With DFT-r2SCAN, we obtain for Tm$_2$Cu(SO$_4$)$_2$(TeO$_3$)$_2$ in P-1, no. 2 an effective mass of electrons at an angle of 15° to the normal of the (100) plane of 39 m_0.
Calculations on Mo$_2$P (dimolybdenum phosphide) in P2$_1$/m, no. 11 with DFT-r2SCAN yield a shear modulus of 133 GPa, a modulus of elasticity in tension of 337 GPa, a lateral contraction ratio ν of 0.27, a ρ$_{calc}$ of 8.32 g/cm3, a bulk modulus of 241 GPa and an elastic anisotropy (universal index) of 0.27.
Calculations on WBe$_{22}$ in Fd-3m, no. 227 with DFT-r2SCAN yield a formation enthalpy of -0.04 eV atom⁻¹.
Calculations on FeCo in Cmmm, no. 65 with DFT-r2SCAN yield a bulk resistivity times mean free path along the axis where the product is largest of 8.90 ×10⁻¹⁶ Ω m² and a spin polarization of the current of 68 %.